DFT results

With PBEsol, we obtain for the (0001) surface of Pd2CuSn4 (space group R-3m) (9.0 Å film) an electronic DOS in a window of about ±0.2 eV centered on the Fermi energy of 0.625 states/eV per atom.

With mBEEF, we obtain for the GaMn₂W(110) surface (space group Fm-3m) (d_slab = 4.1 Å) an electronic DOS in a window of about ±0.2 eV centered on the Fermi energy of 0.722 states/eV per atom, a spin polarization near the Fermi level of -15.55 % and a max. atomic spin moment ms of 2.920 μ_B.